hydroxylated monoclinic ZrO2(-111) (bridging OH density 4.5 nm⁻²), band of the antisymmetric Hf-O stretch of O bonded to Hf and Zr (mixed with the Zr-O stretch of O bonded to Hf and Zr; antisymmetric Zr-O stretch of O bonded to Hf and three Zr; 2 modes per cell) at the reacting site after the step O-H* + O-HfCl3* → (O)2HfCl2* + HCl (earlier: HfCl4 binds at O-H and loses Cl as HCl), 1.3 nm² per periodic cell | r2SCAN+rVV10 (remark: such values missed their lab check in r2SCAN+rVV10; the product may have lower forms; less sure, as it couples to atoms that were held) | minimum harmonic wavenumber among the band's modes 525 cm-1 | ν̃_harm of the band's highest-wavenumber component 559 cm-1 | harmonic infrared absorption frequency for surface-normal polarisation 536 cm-1 | harmonic wavenumber for an electric field parallel to the surface 554 cm-1
bare h-La2O3(0001), band of the antisymmetric deformation of CH3 bonded to N (mixed with the umbrella of CH3 bonded to N; 4 modes per cell) at the reacting site after the step SiMe3(NMe2) → SiMe3* + NMe2*, 1.2 nm² per periodic cell | r2SCAN+rVV10 (remark: such values missed their lab check in r2SCAN+rVV10; the product may have lower forms) | minimum harmonic wavenumber among the band's modes 1455 cm-1 | ν̃_harm of the band's highest-wavenumber component 1501 cm-1
Si0.5Ge0.5(100), with OH on each dimer's Si and H on its Ge, on alternate sides of the row, band of the Si-O stretch of OH bonded to Si (mixed with the bend of OH bonded to Si; motion of the slab's own bonds; the lower in wavenumber of 2 such; 3 modes per cell) at the reacting site before the step O-H* + MoO2Cl2 → O-MoO2Cl* + HCl, 1.2 nm² cell | r2SCAN+rVV10 (remark: one random arrangement of the alloy) | minimum harmonic wavenumber among the band's modes 792 cm-1 | ν̃_harm of the band's highest-wavenumber component 813 cm-1 | harmonic infrared absorption frequency for surface-normal polarisation 812 cm-1 | harmonic wavenumber for an electric field parallel to the surface 802 cm-1
α-cristobalite SiO2(101) surface with 4.9 single silanol groups per nm², band of the antisymmetric deformation of CH3 bonded to Si (6 modes per cell) at the reacting site before the step O-SiMe3* + BCl3 → O-BCl2* + SiMe3Cl (earlier: SiMe3(NMe2) binds at O-H and loses NMe2 as HNMe2), 1.6 nm² per periodic cell | r2SCAN+rVV10 (remark: such values missed their lab check in r2SCAN+rVV10) | minimum harmonic wavenumber among the band's modes 1434 cm-1 | ν̃_harm of the band's highest-wavenumber component 1465 cm-1 | harmonic infrared absorption frequency for surface-normal polarisation 1460 cm-1 | harmonic wavenumber for an electric field parallel to the surface 1449 cm-1
hydroxylated α-Al2O3(1-102), with 4.1 terminal OH and 4.1 bridging OH per nm², band of the O-H stretch of hydrogen-bonded OH bonded to three Al (3 modes per cell) at the reacting site before the step O-H* + SiMe3(NMe2) → O-SiMe3* + HNMe2, 1.2 nm² cell | r2SCAN+rVV10 (remark: such values missed their lab check in r2SCAN+rVV10) | minimum harmonic wavenumber among the band's modes 2857 cm-1 | ν̃_harm of the band's highest-wavenumber component 2866 cm-1
bare beta-Si3N4 (0001), band of the C-C stretch of CH3 bonded to C (mixed with the rock of CH3 bonded to C; the highest in wavenumber of 3 such; 4 modes per cell) at the reacting site after the step Hf(NEtMe)4 → Hf(NEtMe)3* + NEtMe*, 1.5 nm² per periodic cell | r2SCAN+rVV10 (remark: such values missed their lab check in r2SCAN+rVV10; the product may have lower forms) | minimum harmonic wavenumber among the band's modes 1043 cm-1 | ν̃_harm of the band's highest-wavenumber component 1080 cm-1
Si(100)-p(2×2) (clean, buckled dimers), band of the bend of CH bonded to two C and Hf (the 5th highest in wavenumber of 6 such; 2 modes per cell) at the reacting site after the step HfCp(NMe2)3 → Hf(C5H5)(NMe2)2* + NMe2*, 1.2 nm² per periodic cell | r2SCAN+rVV10 (remark: the product may have lower forms) | minimum harmonic wavenumber among the band's modes 924 cm-1 | ν̃_harm of the band's highest-wavenumber component 949 cm-1
AlN(10-10), with one OH on each top Al and one H on each top N, band of the symmetric N-C stretch of CH3 bonded to N (mixed with the rock of CH3 bonded to N; 3 modes per cell) at the reacting site after the step O-H* + Hf(NMe2)4 → O-Hf(NMe2)3* + HNMe2, 0.9 nm² cell | r2SCAN+rVV10 (remark: noisy force constants; the product may have lower forms) | minimum harmonic wavenumber among the band's modes 961 cm-1 | ν̃_harm of the band's highest-wavenumber component 994 cm-1 | harmonic infrared absorption frequency for surface-normal polarisation 986 cm-1 | harmonic wavenumber for an electric field parallel to the surface 968 cm-1
O/Ru(0001) at θ = 1/4 ML, hcp hollow sites, (2×2), band of the antisymmetric C-H stretch of CH3 bonded to Si (6 modes per cell) at the reacting site after the step SiMe3(NMe2) → SiMe3* + NMe2*, 1.0 nm² per periodic cell | r2SCAN+rVV10 (remark: such values missed their lab check in r2SCAN+rVV10; the product may have lower forms) | minimum harmonic wavenumber among the band's modes 3080 cm-1 | ν̃_harm of the band's highest-wavenumber component 3099 cm-1
clean Ir(111), band of the umbrella of CH3 bonded to C (2 modes per cell) at the reacting site before the step ZnEt* → Zn* + Et* (earlier: ZnEt2 dissociates at its bond to Et), 1.0 nm² per periodic cell | r2SCAN+rVV10 (remark: such values missed their lab check in r2SCAN+rVV10; noisy force constants) | minimum harmonic wavenumber among the band's modes 1369 cm-1 | ν̃_harm of the band's highest-wavenumber component 1389 cm-1
clean Mo(110), band of the wag of H bonded to B and Mo (2 modes per cell) at the reacting site after the step BH3 → BH2* + H*, 1.1 nm² per periodic cell | r2SCAN+rVV10 (remark: such values missed their lab check in r2SCAN+rVV10; the product may have lower forms) | minimum harmonic wavenumber among the band's modes 423 cm-1 | ν̃_harm of the band's highest-wavenumber component 442 cm-1
hydroxylated tetragonal SrTiO3(001), SrO-ended, with 3.3 OH that bridge two Sr and 3.3 lattice OH per nm², band of the Ti-O stretch of OH bonded to two Sr and Ti (mixed with the symmetric Sr-O stretch of OH bonded to two Sr and Ti; skeletal bend at OH bonded to two Sr and Ti; 3 modes per cell), 1.2 nm² cell | r2SCAN+rVV10 (remark: such values missed their lab check in r2SCAN+rVV10; the real surface's full reconstruction is left out; less sure, as it couples to atoms that were held) | minimum harmonic wavenumber among the band's modes 466 cm-1 | ν̃_harm of the band's highest-wavenumber component 471 cm-1